amorphous In-Ga-Zn-O (In:Ga:Zn = 3:1:2), O atom (bonded to 2 In, 1 Ga and 1 Zn at 1.84 to 2.60 Å), pristine structure from quench run 4 / LAK on r²SCAN geometries (remark: such values missed their lab check; a learned potential made the glass) / nuclear quadrupole coupling constant C_Q of ¹⁷O 4.04 MHz
InGaZnO4 in the amorphous phase, O atom (bonded to 1 In and 2 Ga; 2.46 Å from the defect) at an O vacancy holding one H (charge +1; as H on metal; the missing O was bonded to 3 In and 1 Ga; nearest metals In at 2.2 Å, Ga at 2.3 Å, In at 2.3 Å, In at 2.7 Å and Ga at 3.6 Å) / LAK on r²SCAN geometries (remark: such values missed their lab check; a learned potential made the glass) / nuclear quadrupole coupling constant C_Q of ¹⁷O 4.17 MHz
amorphous In-Ga-Zn-O (In:Ga:Zn = 2:1:3), O atom (bonded to 2 In and 3 Zn; to 2 In and 2 Zn without the defect; 3.07 Å from the defect) at an O vacancy holding two H (charge 0; as two H on metals; the missing O was bonded to 1 In and 2 Zn; nearest metals Zn at 2.2 Å, In at 2.2 Å, Zn at 2.4 Å, In at 2.9 Å and Zn at 3.2 Å) / HSE06 on r²SCAN geometries (remark: such values missed their lab check; a learned potential made the glass; the sign means little, as η is near 1) / nuclear quadrupole coupling constant C_Q of ¹⁷O -2.07 MHz
amorphous In-Ga-Zn oxide (In:Ga:Zn = 2:1:2), O atom (bonded to 1 In and 2 Zn; to 1 In, 1 Ga and 2 Zn without the defect; 3.40 Å from the defect) at interstitial H (charge +1; as a hydroxyl; nearest metals Ga at 2.4 Å, In at 2.4 Å, In at 2.7 Å, Zn at 2.8 Å and Zn at 3.0 Å) / LAK on r²SCAN geometries (remark: such values missed their lab check; a learned potential made the glass) / nuclear quadrupole coupling constant C_Q of ¹⁷O 3.77 MHz
amorphous In-Ga-Zn oxide (In:Ga:Zn = 1:3:2), O atom (bonded to 2 In and 1 Ga; 1.90 Å from the defect) at an O vacancy (charge +2; the missing O was bonded to 2 In, 1 Ga and 1 Zn; nearest metals Ga at 2.1 Å, In at 2.3 Å, Zn at 2.5 Å, In at 2.7 Å and Ga at 3.6 Å) / DFT-r2SCAN (remark: such values missed their lab check; a learned potential made the glass; includes a lasting rearrangement of the glass) / nuclear quadrupole coupling constant C_Q of ¹⁷O 4.91 MHz / quadrupolar asymmetry 0.05
In2O3 in the amorphous phase, O atom (bonded to 4 In; 2.60 Å from the defect) at an O vacancy holding one H (charge -1; as H on metal; the missing O was bonded to 3 In; nearest metals In at 1.8 Å, In at 1.9 Å, In at 2.2 Å, In at 3.5 Å and In at 3.5 Å) / DFT-r2SCAN (remark: such values missed their lab check; a learned potential made the glass; it may ionize in a larger cell; metals trap two of the electrons, and in HSE06 such forms are almost never as stable as charge +1) / nuclear quadrupole coupling constant C_Q of ¹⁷O -3.51 MHz / quadrupolar asymmetry 0.34
amorphous In-Ga-Zn-O (In:Ga:Zn = 1:2:1), O atom (bonded to 1 Ga and 2 Zn; 3.37 Å from the defect) at an O vacancy (charge 0; the missing O was bonded to 1 In and 2 Ga; nearest metals Ga at 1.4 Å, In at 1.7 Å, Ga at 2.9 Å, Zn at 3.3 Å and Ga at 3.4 Å) / DFT-r2SCAN (remark: such values missed their lab check; a learned potential made the glass) / nuclear quadrupole coupling constant C_Q of ¹⁷O 4.52 MHz / quadrupolar asymmetry 0.69
a-InZnO (In:Zn = 1:1), O atom (bonded to 1 In and 3 Zn; 3.22 Å from the defect) at interstitial H (charge -1; as H on metal; nearest metals Zn at 1.7 Å, Zn at 1.8 Å, In at 2.8 Å, Zn at 2.9 Å and Zn at 3.1 Å) / HSE06 on r²SCAN geometries (remark: such values missed their lab check; a learned potential made the glass; usually not the lowest form at this charge) / nuclear quadrupole coupling constant C_Q of ¹⁷O -3.00 MHz